First-principles data

Ca3NiMnO6 (R-3c), -1.2% biaxial strain in the (11-20) plane by LAK (remark: not the ground state) -> magnetic moment 0.45 μB per atom